Computed values

| crystal | space group | system | method | remark | result |
|---|---|---|---|---|---|
| gas-phase dissociation SnMe3(OMe) → SnMe2(OMe) + CH3 | - | - | CCSD(T)//ωB97X-D3(BJ) | not checked against measurements | bond dissociation energy at 0 K 2.97 eV |
| dissociation of adsorbed N$_{2}$O into N$_{2}$* and O* on Ru(0001) carrying 0.6 p-cymene per nm² | - | 1.59 nm² cell, cymene: p-cymene | optB88-vdW//rev-vdW-DF2 | the same calculation in rev-vdW-DF2 missed its lab check on clean surfaces' barriers | activation barrier relative to the adsorbed reactant 0.09 eV; E$_{a}$ of the reverse step, with the products adsorbed apart as the reference 3.04 eV |
| alpha-cristobalite SiO$_{2}$ (101) surface carrying 4.9 × 10¹⁴ single silanols/cm² | - | band of the antisymmetric Ir-C stretch of CH bonded to two C and Ir (mixed with the skeletal bend at CH bonded to two C and Ir; rock of CH2 bonded to two C; the higher in wavenumber of 2 such; 2 modes per cell) at the reacting site after the step O-H* + Ir(EtCp)(cod) → O-Ir(cod)* + EtCpH (cod = 1,5-cyclooctadiene), 1.6 nm² cell | rev-vdW-DF2 | not checked against measurements; the product may have lower forms | infrared intensity I$_{⊥}$ (per cell, field perpendicular to the surface plane) 0.4 km/mol |
| elementary step POF$_{3}$* + * → PF$_{3}$* + O* on Rh(100) | - | - | RPBE//rev-vdW-DF2 | not checked against measurements | reaction energy for separately adsorbed reactants and products -0.58 eV |
| monoclinic zirconium oxide | P2$_{1}$/c | Cl at the O position, on the O site with 3 Zr neighbours at a mean 2.09 Å, net spin 1 μB at charge 0 and 0 μB at charge -1 | HSE06 + one-dimensional multiphonon theory | near or past the s-wave limit, so it only shows fast capture; such values missed their lab check badly, and real capture can be far faster | electron capture cross-section σ$_{n}$ at 300 K via direct multiphonon emission, defect charge q = 0 before capture 1.3e-14 cm²; electron capture cross-section σ$_{n}$ at 150 K via direct multiphonon emission, defect charge q = 0 before capture 1.5e-14 cm²; electron capture cross-section σ$_{n}$ at 450 K via direct multiphonon emission, defect charge q = 0 before capture 1.3e-14 cm²; direct multiphonon electron capture coefficient at 300 K for the defect in charge state 0 8.5e-08 cm³/s; apparent activation energy for thermally activated electron capture, from σ$_{n}$(T) near 300 K, capture at charge 0 0.00 eV |
| NaNbO$_{3}$ (perovskite) | - | stress-free, space group R3c, pseudocubic axes a ≤ b ≤ c, single domain at 0 K and fixed strain | LDA | the same calculation in r2SCAN+rVV10 missed its lab check; functionals give different space groups; the cell is polar, so this may be a frozen ferroelectric's response | effective k value along c over ±1 MV/cm 53.5; change in c-axis polarization on applying 1 MV/cm along c with the stiffer polarity 3.88 μC/cm²; U$_{stored}$ (1 MV/cm, E ∥ c, stiffer polarity) 1.83 J/cm³; field-induced polarisation along c at 1 MV/cm, softer sense 5.42 μC/cm²; electrostatic energy density stored under a field of 1 MV/cm applied in the softer sense of the c axis 2.89 J/cm³ |
| amorphous In-Ga-Zn oxide (In:Ga:Zn = 1:2:1) | - | O atom (bonded to 1 Ga and 2 Zn; 3.53 Å from the defect) at interstitial H (charge +1; as a hydroxyl; nearest metals Ga at 2.3 Å, Ga at 2.6 Å, In at 2.7 Å, Ga at 2.8 Å and In at 3.0 Å) | LAK on r2SCAN geometries | such values missed their lab check; a learned potential made the glass | ¹⁷O quadrupolar coupling constant C_Q 4.71 MHz |
| Mo interstitial in a-CaMgSi$_{2}$O$_{6}$ | - | charge 0, mean over cells' lowest sites | PBEsol on r2SCAN geometries | not checked against measurements; a learned potential made the glass | formation energy in the Mo-rich limit (bulk Mo reference) 4.04 eV; solution energy referenced to the isolated Mo atom -3.08 eV |
| reaction Hf(CH3O)(MeCp)* → Hf(CH3O)* + (MeCp)* on Si-terminated HfSi(210) (axes b < c < a) | - | - | harmonic transition-state theory on rev-vdW-DF2 | this method missed its lab check on barriers; DFT didn't follow the whole path | log10 k$_{f}$(200 °C) in s⁻¹ -8.6; log10 k$_{f}$(300 °C) in s⁻¹ -4.8; log10 k$_{f}$(400 °C) in s⁻¹ -2.1; log10 of the reverse rate constant in s⁻¹ at 300 °C, per site at unit coverages 8.9 |
| F on O's site in amorphous InGaZnO4 of low density (4.75 g/cm³) | - | at an O site originally bonded to Ga at 1.84 Å, Ga at 2.02 Å, In at 2.25 Å, Zn at 2.35 Å | r2SCAN | a learned potential made the glass; not checked against measurements; one site in one model | Fermi level, counted upwards from the conduction band minimum, at which the ion takes two electrons and parts into a neutral O vacancy and a distant ion (charge +1) 0.65 eV |
| non-crystalline SiOₓ of composition x = 1.75 (Si$_{40}$O$_{70}$ cell) | - | one NH3 molecule, at one cell's bottleneck, in a ring of 8 Si and 8 O atoms, centred 2.12 Å from the nearest atom of the undisturbed glass, closest contact H to O 2.26 Å | r2SCAN on r2SCAN+rVV10 geometries | not checked against measurements; the glass is a bond-switching model | permeation energy barrier ΔE$_{perm}$ (top of the easiest pathway through the glass, with the free gas as zero) 0.86 eV; activation energy for diffusion, from the most stable site to the top of the easiest path through the glass 1.33 eV |
| the sublimation Mg4(OiPr)4(Me)4(s) → Mg4(OiPr)4(Me)4(g) | - | molecular crystal, space group P2/c, 2 formula units per primitive cell | r2SCAN+rVV10//rev-vdW-DF2 | the same calculation in rev-vdW-DF2 missed its lab check on differences between like compounds | sublimation energy excluding zero-point and thermal contributions 144.6 kJ mol⁻¹; molar sublimation enthalpy Δ_subH_m(298 K) 142.1 kJ mol⁻¹ |
| extra H atom at an interstitial site near the amorphous La$_{2}$O$_{3}$/amorphous SiO$_{2}$ interface | - | 4.0 Å into the amorphous La2O3 from interface 1, bonded to 1 O at charge +2, bonded to 2 La at charge -1 | r2SCAN | one site in one model; a metastable level in HSE06; the glass itself may hold the carrier; the H stays a proton, with its electrons on the stack's own atoms; a charge may be bound only by the small cell; the same calculation in HSE06 missed its lab check | +1/0 trap level above the valence band edge of amorphous La$_{2}$O$_{3}$ 3.35 eV |
| a Si dangling bond (backed by two Si and one Ge) with Sb in place of the Si near the interface of SiO2 on Si0.5Ge0.5(001) strained to Si | - | 0.8 Å into the Si0.5Ge0.5 from interface 2 | r2SCAN | one site in one model; shallow levels aren't counted | q (E$_{VBM}$ ≤ E$_{F}$ ≤ E$_{CBM}$, Si$_{0.5}$Ge$_{0.5}$) 0.00 e |
| conversion of [Ag(C$_{3}$H$_{2}$O$_{4}$)(H$_{2}$O)$_{2}$]⁻ into [Ag(C$_{3}$H$_{2}$O$_{4}$)(OH)]²⁻ + H$_{2}$O + H⁺ in aqueous solution | - | ligand, in any protonation state: malonate | ωB97M-V/C-PCM//B3LYP-D4 with no outer waters and a literature proton hydration energy | the same calculation in ωB97M-V/SMD missed its lab check | acid ionization constant (pK_a) at 25 °C 13.8 |
| W(110) with an ordered (2×1) O adlayer in triply coordinated sites at θ = 1/2 | - | reaction ZnEt2 → ZnEt* + Et* (dissociative adsorption), 1.13 nm² cell | r2SCAN+rVV10 | - | change in zero-point energy on adsorption, before reaction 0.01 eV; ZPE contribution to the overall reaction energy, from the separated reactants to the product 0.03 eV |
| ferroelectric orthorhombic hafnium dioxide | - | Al at the Hf position, net spin 1 μB at charge 0 and 0 μB at charge -1 | DD-r2SCAN | the same atoms are lower as another defect; such values missed their lab check | vertical photoluminescence energy for electron capture at charge 0 3.82 eV; vertical photoionization energy for electron emission from charge state -1 6.74 eV; vertical optical emission energy, defect to valence band, charge -1 before capture 0.14 eV; vertical valence-band-to-defect transition energy, initial charge 0 3.05 eV |
| amorphous Ga-Zn oxide (Ga:Zn = 5:1) | - | O atom (neighbours Ga at 1.82 Å (which has 4 O), Ga at 1.89 Å (5 O), Zn at 2.02 Å (4 O); 2.53 Å from the defect) at an O vacancy holding one H (charge +1; as H on metal; the missing O was bonded to 2 Ga and 1 Zn; nearest metals Ga at 1.8 Å, Ga at 2.2 Å, Zn at 2.4 Å, Ga at 2.9 Å and Ga at 3.1 Å) | HSE06 ΔSCF on r2SCAN geometries | not checked against measurements; a learned potential made the glass; without the cell's charged background, about 0.2 eV higher per unit of positive charge | XPS chemical shift ΔE$_{b}$ of the O 1s level relative to its mean in the defect-free film -0.12 eV |
| an O vacancy with added H near the interface of amorphous Al2O3 on β-Ga2O3(-201) | - | 1.4 Å into the amorphous Al2O3 from interface 1 | HSE06 | one site in one model; shallow levels aren't counted; the passivant doesn't stay bonded at the defect; its depth differs with its charge | stable charge state q for E$_{F}$ at valence-band maximum of β-Ga$_{2}$O$_{3}$ 3 e; equilibrium charge state for E$_{F}$ at E$_{C}$ of β-Ga$_{2}$O$_{3}$ 1 e |
| amorphous mixed oxide of indium, gallium and zinc in the atomic proportions 3:1:2 | - | O atom (neighbours Zn at 1.98 Å (which has 4 O), Ga at 2.01 Å (5 O), In at 2.14 Å (5 O), In at 2.37 Å (4 O); 2.31 Å from the defect) at an O vacancy with one H 4.0 Å away (charge -1; as H on metal; the missing O was bonded to 2 In and 2 Zn; the metals nearest to the vacant site are In at 1.3 Å, In at 1.7 Å, In at 2.8 Å, Zn at 3.8 Å and Ga at 3.8 Å) | r2SCAN ΔSCF | not checked against measurements; a learned potential made the glass; metals trap two of the electrons, and in HSE06 such forms are almost never as stable as charge +1; without the cell's charged background, about 0.2 eV higher per unit of positive charge | XPS chemical shift ΔE$_{b}$ of the O 1s level relative to its mean in the defect-free film -0.86 eV |
| calcium fluoride | Fm$\bar{3}$m | Y at the Ca position, net spin 1 μB at charge 0 and 0 μB at charge -1, in a metastable form at charge -1 | HISS | one charge is never the lowest (negative U); one charge would lose its carrier to a band; this method missed its lab check | ε(0/-) − E$_{v}$ 10.61 eV; E$_{c}$ − ε(0/-) -0.01 eV |
| a single Sn adatom on monolayer 1T-ZrS2 | - | - | transition-state theory on rev-vdW-DF2 with r2SCAN+rVV10's prefactor | the same calculation in r2SCAN+rVV10 missed its lab check on barriers | per-path rate constant for hopping in the lowest-barrier direction at 25 °C 190000 s⁻¹; per-path rate constant for hopping in the lowest-barrier direction at 100 °C 5.1e+06 s⁻¹; per-path rate constant for hopping in the lowest-barrier direction at 250 °C 2.2e+08 s⁻¹; per-path rate constant for hopping in the lowest-barrier direction at 400 °C 1.7e+09 s⁻¹ |
| the reaction Ir(hfac)(CO)2(g) → 5/6 IrF6(s) + 1/6 Ir(s) + 5 C(s) + 2 CO2(g) + HF(g) | - | hfac: hexafluoroacetylacetonate | rev-vdW-DF2 | this method missed its lab check, putting depositions too far uphill | reaction energy (electronic) -0.59 eV; ΔG$_{rxn}$ (200 °C, each gas at 1 bar) -1.80 eV; ΔG$_{rxn}$ (300 °C, each gas at 1 bar) -2.03 eV; ΔG$_{rxn}$ (400 °C, each gas at 1 bar) -2.26 eV |
| rhenium | P6$_{3}$/mmc | freestanding (0001) thin film (t = 0.67 nm), 3 atomic layers | RPBE on rescaled r2SCAN geometries | this method missed its lab check on elements' work functions | electron work function 4.89 eV |